Computed values

WC-type NbN | DFT (PBEsol) (remark: doubtful: it includes the strain energy of another functional's geometry) | ΔE relative to the B1 phase -167.0 meV per atom
BaCaYAsO6 (F-43m) | HSE06@PBE | theoretical minimum direct band gap 5.168 eV
Mo2P3F3 (Cmmm, No. 65), under 3 GPa pressure | r2SCAN meta-GGA | maximum first-shell bond length around molybdenum 2.324 angstrom | ΔV/V -2.686 %
ZnGeTi2O6 (R3, No. 146), (0001)-plane biaxial strain: -3% | DFT (PBE) | electron effective mass 1.50 m₀
SbFeO3 (R3c, No. 161), sheared by +2.25% between the [11-20] and [0001] axes | DFT (PBEsol) | maximum spin magnetic moment on a single atom 3.441 μB | ΔE vs. the undeformed cell 0.296 meV per atom | τ 0.357 GPa
Ga3In5Ni4 (P-43m, No. 215) | MACE-MPA-0 (machine-learned potential) | bulk elastic modulus 77 GPa
Pb2GeSn (P3m1, No. 156) | DFT (PBE) | E_f 0.27 eV/atom
AlGa4P5 (R3m, No. 160), (0001)-plane biaxial strain: -2.25%, cell clamped out of plane | PET-OMat-S (machine-learned potential) | ΔE vs. the undeformed cell 13.43 meV per atom | average in-plane normal stress (+ tensile, − compressive) -4.824 GPa
CsCl-type CdAu, (001)-plane biaxial strain: +2.4%, cell clamped out of plane | revPBE | minimum optical phonon frequency ω_min at the Γ point (imaginary modes negative) 100.7 1/cm
Ge2Si (Cmcm) | rVV10 (remark: doubtful: it includes the strain energy of another functional's geometry) | E_f 0.04 eV/atom
TaP (P6_3/mmc, No. 194), under 2.5 GPa pressure | DFT (PBEsol) | mean density of states in a window of roughly ±0.2 eV centred on E_F 0.333 states/eV per atom | average v_F 3.879 10⁵ m/s
GaScN2 (R-3m, No. 166), (0001)-plane biaxial strain: -1% | HSE06 hybrid DFT | theoretical minimum direct band gap 4.227 eV